First-principles data

amorphous In-Zn oxide (In:Zn = 5:1), O atom (bonded to 4 In; 3.05 Å from the defect) at an O vacancy (charge 0; the missing O was bonded to 2 In and 1 Zn; nearest metals In at 1.2 Å, In at 2.1 Å, Zn at 2.2 Å, Zn at 3.1 Å and In at 3.4 Å)
functional: r2SCAN meta-GGA
remark: such values missed their lab check; a learned potential made the glass
¹⁷O NMR quadrupolar coupling parameter C_Q: 3.56 MHz
electric field gradient asymmetry parameter: 0.37

KTaO₃ with the perovskite structure, (110) film at -2% biaxial strain, space group Cmmm, pseudocubic axes a ≤ b, single domain at 0 K and fixed strain
functional: r2SCAN+rVV10 with PBEsol's Born charges and ε∞
remark: this method missed its lab check; functionals disagree on whether it's polar; the soft mode is very sensitive to the pseudopotentials
out-of-plane dielectric constant between fields of ±1 MV/cm: 197
field-induced polarization perpendicular to the film at 1 MV/cm: 17.33 μC cm⁻²
energy density ∫E dP on charging to 1 MV/cm along the surface normal: 5.67 J/cm³